Compound	Case	Functional	Remark	In 3d ΔBE due to the defect (initial state, single atom, r = 3.0 Å from the defect centre) [eV]	O 1s ΔBE due to the defect (initial state, single atom, r = 3.0 Å from the defect centre) [eV]	Zn 2p ΔBE due to the defect (initial state, single atom, r = 3.1 Å from the defect centre) [eV]	Initial-state contribution to the defect-induced Si 2p binding-energy shift ΔE_B of an individual atom 3.3 Å from the defect center (algebraically lower of 2 distinct shifts at that distance) [eV]	Defect-induced chemical shift of the silicon 2p binding energy (initial state, one atom, higher-valued of 2 environments at 3.3 Å from the defect centre) [eV]	O 1s ΔBE due to the defect (initial state, single atom, r = 3.4 Å from the defect centre) [eV]
amorphous SiO2 on amorphous InGaZnO4 (model 2)	O vacancy with added H (charge +1; 0.1 Å into the amorphous SiO2 from the interface; nearest its centre are H at 0.0 Å, Si at 1.5 Å and O at 2.4 Å) in a stack	PBEsol on HSE06 geometries	atoms' shifts narrowly missed their lab check; one small model of the interface; includes a wider rearrangement of the stack	0.40	0.29	0.35	0.18	0.30	0.51